Computed values

otherwise H-passivated Si(111) surface, reaction GaCl3(g) → GaCl2* + Cl* (dissociative adsorption) at two neighbouring top atoms (bare Si and bare Si), periodic surface cell, 1.15 nm² | r²SCAN+rVV10 | length of the new Ga-Si bond in the product 2.37 Å | length of the new Cl-Si bond in the product 2.11 Å